First-principles data

Q: What does RPBE//rev-vdW-DF2 give for the reaction Ru(tmm)(CO)3* → Ru(tmm)(CO)2* + CO* on Ru(0001) precovered with 1.9 tmm per nm² (1.59 nm² cell, tmm: trimethylenemethane) (remark: the clean surface's value is doubtful)?
A: The ΔETS relative to the clean surface (gas-phase reference for both) is 0.65 eV.

Task: estimate the DFT-PBEsol result for a 6-atom Pt cluster on bare TiN(100) (lowest form found, unreacted with the surface) (remark: the same calculation in r2SCAN+rVV10 missed its lab check; a larger cell may hold a lower, longer shape; the program warned about an electronic state).
Answer: mean adsorption energy per atom relative to free atoms (positive = exothermic) 5.39 eV

Q: What does HSE06 on r2SCAN geometries give for an In atom (neighbours O at 2.10, 2.14, 2.16, 2.20 and 2.21 Å; nearest metal Zn at 2.92 Å; 6.45 Å from the defect) at an O vacancy holding two H (charge +1; as two H on metals; the missing O was bonded to 2 In and 2 Zn; nearest metals Zn at 2.1 Å, In at 2.3 Å, In at 2.5 Å, In at 3.0 Å and Zn at 3.3 Å) in a-InZnO (In:Zn = 2:1) (remark: a learned potential made the glass; the structure isn't a minimum in HSE06; this method's Ga and In couplings were 30 to 70% too small in two measured radicals; the isotropic part lacks core polarization; this form is never the stable one in HSE06)?
A: The isotropic hyperfine constant A_iso of ¹¹⁵In is -23.7 MHz, the principal value of A(¹¹⁵In) with the smallest magnitude is -23.2 MHz, the ¹¹⁵In hyperfine coupling tensor principal component (intermediate in magnitude) is -23.7 MHz and the A_max(¹¹⁵In) (hyperfine principal value of largest magnitude) is -24.1 MHz.

Q: What does DFT-r2SCAN give for a Zn atom (with a share of the trapped electrons; neighbours O at 1.91 and 2.03 Å; nearest metal Ga at 2.51 Å; 1.72 Å from the defect) at an O vacancy (charge 0; the missing O was bonded to 2 In, 1 Ga and 1 Zn; nearest metals Ga at 1.6 Å, Zn at 1.7 Å, In at 2.5 Å, In at 3.2 Å and Ga at 3.8 Å) in low-density amorphous InGaZnO4 (5.24 g/cm³) (remark: such values missed their lab check; a learned potential made the glass)?
A: The ⁶⁷Zn quadrupolar coupling constant C_Q is 40.2 MHz and the asymmetry parameter η of the electric field gradient tensor is 0.52.